{"formula": "Ca₆Al₂O", "sg": "No. 12", "case": "neutral O self-interstitial (Oᵢ), 36-atom host supercell, chemical potentials taken from the elemental phases", "xc": "HSE06", "remark": "doubtful: it includes the strain energy of another functional's geometry", "formation enthalpy [eV]": -6.3}
{"formula": "ScNi₄Ga", "sg": "No. 216", "case": "Co atom occupying a Ni lattice site (CoNi), 1/16 substitution", "xc": "WC", "DOS near E_F (about ±0.4 eV) [states/eV per atom]": 0.809}